| Formula | Space group | Theory | Remark | Result | measured |
|---|---|---|---|---|---|
| Ga4O7Sr | C2/c | DFT (r2SCAN) | - | highest phonon frequency 854 cm-1; highest longitudinal phonon frequency at gamma 854 cm-1; mean phonon frequency 365 cm-1; Debye temperature of the mean phonon frequency 700 K; widest phonon gap 63 cm-1; zero point energy 67.8 meV/atom | - |
| gallium(II) telluride (GaTe) | C2/m | r²SCAN+rVV10 | may be too low, without LO-TO splitting | highest phonon frequency 286 cm-1 | - |
| Zr3Ni3Sb4 | I-43d | DFT (r2SCAN) | - | highest phonon frequency 273 cm-1; mean phonon frequency 158 cm-1; Debye temperature of the mean phonon frequency 303 K; widest phonon gap 28 cm-1; zero point energy 29.4 meV/atom; isochoric specific heat at 298 K 0.252 J/(g K) | - |
| Br8CsH2Os | P-1 | r²SCAN+rVV10 | - | highest phonon frequency 2027 cm-1; highest longitudinal phonon frequency at gamma 2027 cm-1; mean phonon frequency 248 cm-1; Debye temperature of the mean phonon frequency 475 K; widest phonon gap 1428 cm-1; zero point energy 46.0 meV/atom | - |
| α-gallium oxyhydroxide | - | DFT (r2SCAN) | - | highest phonon frequency 3243 cm-1; highest longitudinal phonon frequency at gamma 3243 cm-1; mean phonon frequency 720 cm-1; Debye temperature of the mean phonon frequency 1381 K; widest phonon gap 1912 cm-1; zero point energy 133.8 meV/atom | - |
| NiSb3Zr5 | P63/mcm | DFT (r2SCAN) | - | highest phonon frequency 269 cm-1; mean phonon frequency 149 cm-1; Debye temperature of the mean phonon frequency 286 K; widest phonon gap 0 cm-1; zero point energy 27.7 meV/atom; isochoric specific heat at 298 K 0.243 J/(g K) | - |
| AlCuP2Se6 | R3 | r²SCAN+rVV10 | - | highest phonon frequency 486 cm-1; mean phonon frequency 199 cm-1; Debye temperature of the mean phonon frequency 381 K; widest phonon gap 53 cm-1; zero point energy 37.0 meV/atom; isochoric specific heat at 298 K 0.360 J/(g K) | - |
| FeMn2O5 | Cmcm | r²SCAN+U | has imaginary modes; may be too low, without LO-TO splitting | highest phonon frequency 767 cm-1 | - |
| Cd4HgO5 | C2/m | DFT (r2SCAN) | may be too low, without LO-TO splitting | highest phonon frequency 456 cm-1 | - |
| 9R-barium ruthenate | - | DFT (r2SCAN) | has imaginary modes; may be too low, without LO-TO splitting | highest phonon frequency 641 cm-1 | - |
| I3IrTe6 | R-3c | r²SCAN+rVV10 | - | highest phonon frequency 179 cm-1; highest longitudinal phonon frequency at gamma 179 cm-1; mean phonon frequency 104 cm-1; Debye temperature of the mean phonon frequency 200 K; widest phonon gap 0 cm-1; zero point energy 19.4 meV/atom | - |
| C8H6O2N2S4 | P-1 | r²SCAN+rVV10 | - | highest phonon frequency 3146 cm-1; mean phonon frequency 926 cm-1; Debye temperature of the mean phonon frequency 1777 K; widest phonon gap 1316 cm-1; zero point energy 172.3 meV/atom; isochoric specific heat at 298 K 0.880 J/(g K) | - |
| shandite-type Co3S2Sn2 | - | DFT (r2SCAN) | may be too low, without LO-TO splitting | highest phonon frequency 420 cm-1 | - |
| HfSiV | P4/nmm | DFT (r2SCAN) | - | highest phonon frequency 396 cm-1; mean phonon frequency 245 cm-1; Debye temperature of the mean phonon frequency 470 K; widest phonon gap 24 cm-1; zero point energy 45.6 meV/atom; isochoric specific heat at 298 K 0.255 J/(g K) | - |
| GeLaSc | I4/mmm | DFT (r2SCAN) | - | highest phonon frequency 254 cm-1; mean phonon frequency 132 cm-1; Debye temperature of the mean phonon frequency 254 K; widest phonon gap 0 cm-1; zero point energy 24.6 meV/atom; isochoric specific heat at 298 K 0.281 J/(g K) | - |
| potassium tetrafluoroargentate(III) (KAgF4) | I4/mcm | DFT (r2SCAN) | - | highest phonon frequency 630 cm-1; highest longitudinal phonon frequency at gamma 630 cm-1; mean phonon frequency 240 cm-1; Debye temperature of the mean phonon frequency 461 K; widest phonon gap 201 cm-1; zero point energy 44.7 meV/atom | - |
| Cu2LuSi2 | I4/mmm | DFT (r2SCAN) | - | highest phonon frequency 486 cm-1; mean phonon frequency 215 cm-1; Debye temperature of the mean phonon frequency 413 K; widest phonon gap 120 cm-1; zero point energy 40.0 meV/atom; isochoric specific heat at 298 K 0.312 J/(g K) | Debye temperature 376 K (calorimetric, low-temperature limit, low-temperature specific heat) |
| Na2Ta4O11 | R-3c | DFT (r2SCAN) | - | highest phonon frequency 900 cm-1; highest longitudinal phonon frequency at gamma 897 cm-1; mean phonon frequency 355 cm-1; Debye temperature of the mean phonon frequency 681 K; widest phonon gap 23 cm-1; zero point energy 66.0 meV/atom | - |
| rock-salt cadmium(II) sulfide | Fm-3m | DFT (r2SCAN) | - | highest phonon frequency 278 cm-1; highest longitudinal phonon frequency at gamma 268 cm-1; mean phonon frequency 142 cm-1; Debye temperature of the mean phonon frequency 272 K; widest phonon gap 0 cm-1; zero point energy 26.4 meV/atom | CdS (wurtzite, P63mc): zone-centre LO phonon 304 cm⁻¹, Debye temperature 220 K |
| AsTe | P-3m1 | r²SCAN+rVV10 | has imaginary modes; may be too low, without LO-TO splitting | highest phonon frequency 230 cm-1 | - |
| Ba3F10Hf | Cmcm | DFT (r2SCAN) | - | highest phonon frequency 548 cm-1; highest longitudinal phonon frequency at gamma 548 cm-1; mean phonon frequency 228 cm-1; Debye temperature of the mean phonon frequency 438 K; widest phonon gap 19 cm-1; zero point energy 42.4 meV/atom | - |
| Te2V3 | I4/mmm | r²SCAN+rVV10 | - | highest phonon frequency 300 cm-1; mean phonon frequency 160 cm-1; Debye temperature of the mean phonon frequency 306 K; widest phonon gap 53 cm-1; zero point energy 29.7 meV/atom; isochoric specific heat at 298 K 0.289 J/(g K) | - |
| alpha-MgNa2Pb | - | DFT (r2SCAN) | may be too low, without LO-TO splitting | highest phonon frequency 244 cm-1 | - |
| B2GdNa3O6 | P21/c | DFT (r2SCAN) | - | highest phonon frequency 1398 cm-1; highest longitudinal phonon frequency at gamma 1398 cm-1; mean phonon frequency 439 cm-1; Debye temperature of the mean phonon frequency 843 K; widest phonon gap 247 cm-1; zero point energy 81.7 meV/atom | - |